First-principles data

r²SCAN+D3(BJ) run on Ga₃SbN₄ [P4̄3m, No. 215] finished: average DOS within approximately ±0.2 eV of the Fermi level = 0.221 states/eV per atom
DFT (PBE) run on TaGe [F4̄3m, No. 216] finished: average DOS within approximately ±0.2 eV of the Fermi level = 0.855 states/eV per atom, avg. Fermi velocity vF = 3.669 10⁵ m/s
DFT (PBE) run on CdCu₃S₂Se₂ [P3m1, No. 156], at 8 GPa finished: average DOS within approximately ±0.2 eV of the Fermi level = 0.647 states/eV per atom, Hill-averaged shear modulus GH = 8.17 GPa, VRH Young's modulus = 23.88 GPa, elastic stiffness constant C11 = 106.0 GPa, elastic stiffness constant C12 = 97.22 GPa, elastic stiffness constant C13 = 88.86 GPa
DFT (r2SCAN) run on BaAu₅ [P6/mmm, No. 191], +1.5% uniaxial strain along [1-100] (remark: doubtful: the k-mesh, or the interpolation on it, may be too coarse) finished: average DOS within approximately ±0.2 eV of the Fermi level = 0.446 states/eV per atom
TPSS run on hcp Ta [P6₃/mmc, No. 194] finished: average DOS within approximately ±0.2 eV of the Fermi level = 1.302 states/eV per atom
vdW-DF run on Ag2Sn3 [P-3m1], -1% uniaxial strain along [11-20] finished: average DOS within approximately ±0.2 eV of the Fermi level = 0.442 states/eV per atom
MS2 run on Ta₂W₂CN₃ [P4/mmm, No. 123], at 8 GPa finished: average DOS within approximately ±0.2 eV of the Fermi level = 0.519 states/eV per atom
revTPSS run on Ta₂V₃C₅ [P6̄m2, No. 187], on the lattice of Ta2Nb3C5 finished: average DOS within approximately ±0.2 eV of the Fermi level = 0.668 states/eV per atom, spin polarisation near the Fermi level = 1.58 %, largest on-site spin moment = 0.832 μB
DFT (LDA) run on B₂NAs [Cm, No. 8], on the lattice of B2NP finished: average DOS within approximately ±0.2 eV of the Fermi level = 0.144 states/eV per atom
revPBE run on SnSSe [P6̄m2, No. 187] finished: average DOS within approximately ±0.2 eV of the Fermi level = 0.412 states/eV per atom
revTPSS run on Fe₂Pt₃Ni₃ [P4mm, No. 99], +1% uniaxial strain along [001] finished: average DOS within approximately ±0.2 eV of the Fermi level = 0.796 states/eV per atom, spin polarisation near the Fermi level = -53.17 %, largest on-site spin moment = 3.099 μB
DFT (PBEsol) run on Pb₂Ga [I4/mmm, No. 139] (remark: doubtful) finished: average DOS within approximately ±0.2 eV of the Fermi level = 0.424 states/eV per atom, avg. Fermi velocity vF = 12.56 10⁵ m/s